| Formula | Case | Theory | Computed Γ-point energy gap E$_{g}$ in a supercell with 94 sheet atoms [eV] |
|---|---|---|---|
| one CO2 molecule on free-standing monolayer h-BN with a ten-atom hole (two fused rings) whose 8 rim atoms each carry one H | at the permeation transition state, relaxed defect with two inequivalent sides, one labeled upper | HSE06-D3(BJ) on r2SCAN+rVV10 geometries | 5.61 |